Calculations on a defect pair of a substitutional Al dopant and an interstitial Fe atom in diamond cubic elemental silicon (charge +1, spin 2, about Cs symmetry, nucleus: Si with 3 Si at 2.35 to 2.40 Å, 1 Al at 2.51 Å and 1 Fe at 2.61 Å, 2.61 Å from the atom with the most spin, mean of 2 alike) with HSE (remark: the isotropic part lacks core polarization) yield a principal ²⁹Si hyperfine value (smallest in size) of -6.80 MHz, a principal ²⁹Si hyperfine value (middle in size) of -7.67 MHz and a principal ²⁹Si hyperfine value (largest in size) of -17.2 MHz. Calculations on the 180° DW on (010) in o-ZrO2 (Pca21) (+1% biaxial strain across the polar axis, wall with polar layers in register and the tetragonal pattern reversed (locally Pbca)) with GGA-PBEsol (remark: not checked against measurements) yield a wall energy of 1.9 mJ/m², a barrier for the whole wall to move one step (with oxygen staying in its cation tetrahedron) of 495.0 mJ/m² and a change in polarization across the wall (with oxygen staying in its cation tetrahedron) of 101.5 μC/cm². With r²SCAN+rVV10, we obtain for a 3-atom Ir cluster on α-cristobalite SiO2(101) with 4.9 Si-CH3 per nm² (lowest heaped or upright form) a shortest Ir-Ir distance within the cluster of 2.36 Å, a shortest distance to a surface H atom of 1.81 Å, a net Bader charge on the cluster of -0.04 e, a net Hirshfeld spin moment on the cluster of 2.9 μB and an adhesion energy against the free cluster frozen in this shape (positive if bound) of 1.99 eV. Calculations on the gas-phase dissociative electron attachment e⁻ + BMe3 → BMe2 + CH3⁻ with ωB97M-V//ωB97X-D3(BJ) (remark: not checked against measurements) yield a thermochemical threshold energy at 0 K of 4.43 eV. Calculations on the reaction Ti* + 4 Hhfac(g) → Ti vacancy holding 4 H + Ti(hfac)4(g) at a top Ti atom (originally bonded to 5 O) on bare TiO2 anatase (101) (surface unit cell of 1.55 nm²) with RPBE//r²SCAN+rVV10 (remark: r2SCAN+rVV10 missed its lab check on which materials etch) yield an overall reaction energy per atom removed of 0.52 eV. With GGA-PBEsol, we obtain for polar orthorhombic HfO2 (space group Pca2₁) ((101)-oriented film, +3% biaxial strain) (remark: not checked against measurements) a lattice constant a of 5.250 Å, a lattice constant b of 5.168 Å and a lattice constant c of 5.053 Å. With r²SCAN+rVV10, we obtain for pseudomorphic Rh on Al(111) a biaxial misfit strain (positive if stretched) (against its own fcc (111)) of 5.3 %. Calculations on an As DB [one Al, one Ga, one In back-bonded] near the Al2O3/As-terminated In0.5Ga0.5As(001) interface (1.0 Å into the In0.5Ga0.5As from interface 2, the lower As-terminated (001) face of In0.5Ga0.5As against Al2O3, total charge +1, reaction: As-H + H on an anion → bare As + H2) with HSE (remark: one path at one site in one model; the bonds that change differ from those named; an end point may not be fully relaxed; the path dips below its start; not checked against measurements) yield a reaction energy (final less initial state) of 0.60 eV. Calculations on wz-GaN:Mg,Si with 25% Mg and 25% Si as percentages of all cation sites (relaxed lattice parameters and positions (zero stress), one Ga24Mg12Si12N48 SQS, no configurational averaging) with r²SCAN (remark: the same calculation in r2SCAN+rVV10 missed its lab check) yield an optical permittivity perpendicular to c of 4.82 and an optical permittivity along c of 4.97. With PBEsol + Kubo-Greenwood, we obtain for C lattice sites left vacant at random in hexagonal tungsten monocarbide in No. 187 (concentration 24% on the carbon sublattice, 11.8 per 100 sites overall, frozen ions, orientationally averaged) (remark: not checked against measurements) a residual resistivity of 164 μΩ cm and a residual resistivity per defect concentration of 14 μΩ cm per % of sites. With r²SCAN+rVV10 on rev-vdW-DF2 geometries, we obtain for an ordered monolayer of the carboxylic acid C13H10O2 (R-COOH → RCOO* + ½ H2, R = biphenyl-4-yl) on clean TiN(100) surface (packing density 4.48 molecules/nm², 2 per supercell) (remark: this kind of calculation missed its lab check; such changes were mostly too negative) a change in work function on coating of -0.09 eV. With optB88-vdW//rev-vdW-DF2, we obtain for H atom transfer from adsorbed CH3CH2CH2CH3 to the Si-terminated CoSi2(111) surface, leaving CH3CH2CH2CH2* (remark: the same calculation in rev-vdW-DF2 missed its lab check) an activation barrier from the adsorbed reactant of 1.40 eV and an energy of the transition state relative to the gas-phase reactant of 0.94 eV. With r²SCAN+rVV10 on rescaled r²SCAN geometries, we obtain for O at a vacancy trap site in hexagonal osmium in No. 194 (vacancies in thermal equilibrium, O2 partial pressure of 1 bar, neglecting compound formation) (remark: not checked against measurements) a log10 of the solubility in O atoms per host atom (100 °C) of -36.7, a log10 of the solubility in O atoms per host atom (400 °C) of -22.4 and a log10 of the solubility in O atoms per host atom (800 °C) of -15.7. With r²SCAN, we obtain for an In2S3 monolayer in the α-In2Se3 structural family (at -2% biaxial strain, in a form with sixfold metals and the middle anion moved along a lattice vector, on the polar form's lattice) (remark: not checked against measurements) an energy relative to the polar form of -38.06 meV per 5-atom cell. With rev-vdW-DF2, we obtain for star-C4 adsorbed on Al-terminated RuAl(100) (star-C4: three bare carbon atoms around a fourth) (remark: some starts fell apart, so it may be short-lived) a shortest bond from adsorbate C to surface Al of 1.87 Å, a shortest bond from adsorbate C to surface Ru of 2.18 Å and a longest C-C bond length within the adsorbate of 1.50 Å. With PBEsol ΔSCF on r²SCAN+rVV10 geometries, we obtain for an N atom (in C4H15HfN4; bonded to H, N and Hf; accepting an H bond from N) of the adsorbed product of the step N-Hf(NMe2)3* + N2H4 → N-Hf(NMe2)2(NHNH2)* + HNMe2 (earlier: Hf(NMe2)4 binds at N-H and loses NMe2 as HNMe2) on Si3N4(0001) (β phase, NH2: 6.0 nm⁻², NH: 6.0 nm⁻²) (0.67 nm⁻² coverage) (remark: not checked against measurements; the product may have lower forms) a core-level N 1s binding-energy shift (relative to N bonded to 2 H and N in gaseous N2H4) of -3.88 eV. Calculations on a Zn atom (bonded to 4 O; 2.13 Å from the defect) at interstitial H (charge -1; as a hydroxyl; nearest metals Zn at 2.1 Å, Ga at 2.3 Å, Ga at 2.5 Å, In at 2.9 Å and In at 3.2 Å) in a-InGaZnO4 cooled at a rate of 270 × 10¹² K/s with r²SCAN (remark: such values missed their lab check; a learned potential made the glass; metals trap two of the electrons, and in HSE06 such forms are almost never as stable as charge +1; includes a lasting rearrangement of the glass) yield a quadrupole coupling C_Q of ⁶⁷Zn of 25.9 MHz and a field-gradient asymmetry η of 0.65. Calculations on the polar Pca2₁ phase of Hf0.5Zr0.5O2 with 6.25 cat.% Cd and compensating vacancies on 3.12% of O sites (fully relaxed, one Hf15Zr15Cd2O62 SQS, uniform switching through the tetragonal P4_2/nmc structure) with r²SCAN+rVV10 yield a mean travel of the anions relative to the cations of 0.502 Å and an effective charge of an anion over its travel of -1.96 e. With ωB97M-V//ωB97X-D3(BJ), we obtain for gas-phase cleavage of the Ti⁺–Br bond in TiBr⁺ to give Ti⁺ and Br (remark: not checked against measurements; unsure, as CCSD(T) disagrees; includes a large, rough spin-orbit shift) a dissociation energy at 0 K of 3.31 eV. With r²SCAN, we obtain for the Σ3 (0001) twin boundary in corundum Al2O3 a shortest Al-Al distance of 2.50 Å, a shortest Al-O distance of 1.83 Å and a shortest O-O distance of 2.52 Å. Calculations on a surface Al atom (bonded to 9 Al, and to Hf of the adsorbate; 0.1 Å above the adsorbate-free surface's top heavy atom; one of 2 alike) beside intact adsorbed Hf(NMe2)4 on uncovered (111) face of aluminum (0.91 nm⁻² coverage) with r²SCAN ΔSCF on r²SCAN+rVV10 geometries (remark: its lab check passed, but had no case like this) yield a core-level Al 2p3/2 binding energy (from the Fermi level, calibrated to one measured line) of 72.41 eV, a core-level Al 2p3/2 binding-energy shift (relative to the substrate's own line) of -0.24 eV, an initial-state part of the Al 2p3/2 shift (relative to the substrate's own line) of -0.22 eV and a final-state (screening) part of the Al 2p3/2 shift (relative to the substrate's own line) of -0.02 eV. Calculations on a defect pair of substitutional O on the C site and a C vacancy in 4H-carborundum in No. 186 (4H polytype, charge +1, spin 1/2, on the hexagonal site of C and the quasi-cubic site of C, about Cs symmetry, nucleus: Si with 2 C at 2.02 to 2.03 Å and 3 Si at 2.35 to 2.63 Å, 2.62 Å from the atom with the most spin) with r²SCAN on HSE06 geometries yield a net spin on the atom (in its Voronoi cell) of 0.099 electrons. With r²SCAN + Boltzmann transport with a constant mean free path, we obtain for rhombohedral CaNi12B6 in No. 166 (r2SCAN lattice parameters and atomic positions) (remark: not checked against measurements) a transverse orbital magnetoresistance Δρ/ρ (averaged over three axes, with field times mean free path at 100 T nm) of 2.4 %, a transverse orbital magnetoresistance Δρ/ρ (averaged over three axes, with field times mean free path at 1000 T nm) of 48 %, a longitudinal orbital magnetoresistance Δρ/ρ (averaged over three axes, with field times mean free path at 100 T nm) of 1.2 % and a longitudinal orbital magnetoresistance Δρ/ρ (averaged over three axes, with field times mean free path at 1000 T nm) of 23 %. Calculations on gas-phase ligand exchange between WOCl4 and AlH(CH3)2 to form WH(O)Cl3 and Al(CH3)2Cl with transition-state theory with Eckart tunneling on ωB97M-V//ωB97X-D3(BJ) (remark: not checked against measurements; in ωB97M-V at 300 °C it's limited by collisions, so only an upper bound; one step's saddle wasn't found in DFT; overstated, as the saddle lies below the reactants) yield a log10 of the rate constant in cm³ molecule⁻¹ s⁻¹ (100 °C, high-pressure limit) of -9.5, a log10 of the rate constant in cm³ molecule⁻¹ s⁻¹ (200 °C, high-pressure limit) of -9.5, a log10 of the rate constant in cm³ molecule⁻¹ s⁻¹ (300 °C, high-pressure limit) of -9.4 and a log10 of the rate constant in cm³ molecule⁻¹ s⁻¹ (400 °C, high-pressure limit) of -9.4.